Simulation summary

Calculations on BaO [Pm-3n] with r2SCAN+rVV10 yield a distance to the next valence band of 0.89 eV.
With r2SCAN+rVV10, we obtain for P$_{3}$N$_{3}$Br$_{3}$F$_{3}$ [Cmc2$_{1}$, no. 36] a distance to the next valence band of 0.07 eV.
With r2SCAN+rVV10, we obtain for C$_{6}$H$_{12}$F$_{6}$O$_{8}$S$_{4}$Sr [C2/c, no. 15] a distance to the next valence band of 0.00 eV.
Calculations on Pb$_{2}$NaKCl$_{6}$ [R3, no. 146] with r2SCAN+rVV10 yield a distance to the next valence band of 0.93 eV.
With r²SCAN, we obtain for TiNaKO$_{3}$ [C2/c, no. 15] a distance to the next valence band of 0.12 eV.
With r2SCAN+rVV10, we obtain for Cs3Hg2CdCl9 [P-3m1] a distance to the next valence band of 0.00 eV.
Calculations on SrBa$_{4}$Te$_{5}$ [I4/mmm, no. 139] with r2SCAN+rVV10 yield a distance to the next valence band of 0.00 eV.
Calculations on BPSe4 [I222] with r2SCAN+rVV10 yield a distance to the next valence band of 0.72 eV.
With r2SCAN+rVV10, we obtain for C$_{8}$H$_{10}$N$_{14}$O$_{4}$ [P$\bar{1}$, no. 2] a distance to the next valence band of 0.11 eV.
Calculations on CaSbO$_{3}$ [R3, no. 146] with r²SCAN yield a distance to the next valence band of 1.71 eV.
Calculations on ThGeI$_{6}$ [P$\bar{3}$1m, no. 162] with r2SCAN+rVV10 yield a distance to the next valence band of 0.61 eV.
Calculations on ZnAcAsO [P4/nmm, no. 129] with r²SCAN yield a distance to the next valence band of 0.00 eV.
Calculations on C14H18N4O4 [P21/c] with r2SCAN+rVV10 yield a distance to the next valence band of 0.00 eV.
Calculations on Cd$_{2}$OSe [I$\bar{4}$2d, no. 122] with r²SCAN yield a distance to the next valence band of 0.19 eV.
Calculations on K$_{2}$TeI$_{2}$Cl$_{4}$ [I4/m, no. 87] with r2SCAN+rVV10 yield a distance to the next valence band of 0.95 eV.
With r2SCAN+rVV10, we obtain for KPbPaS4 [Imma] a distance to the next valence band of 0.02 eV.
With r2SCAN+rVV10, we obtain for C$_{7}$H$_{13}$ClOPdS [P$\bar{1}$, no. 2] a distance to the next valence band of 0.18 eV.
With r²SCAN, we obtain for Be$_{2}$HgSrF$_{8}$ [C2/m, no. 12] a distance to the next valence band of 0.25 eV.
With r2SCAN+rVV10, we obtain for BiCa$_{2}$ [I4/mmm, no. 139] a distance to the next valence band of 1.52 eV.
With r2SCAN+rVV10, we obtain for LuCsTe$_{2}$ [P6$_{3}$/mmc, no. 194] a distance to the next valence band of 0.00 eV.
Calculations on La$_{2}$S$_{3}$ (lanthanum sesquisulfide) [C2/m, no. 12] with r2SCAN+rVV10 yield a distance to the next valence band of 0.07 eV.
Calculations on C$_{14}$H$_{18}$ [P2$_{1}$/c, no. 14] with r2SCAN+rVV10 yield a distance to the next valence band of 0.00 eV.
Calculations on Ca$_{5}$Se$_{4}$S [Immm, no. 71] with r2SCAN+rVV10 yield a distance to the next valence band of 0.00 eV.
Calculations on Ba4TiAs4 [P-43n] with r2SCAN+rVV10 yield a distance to the next valence band of 0.00 eV.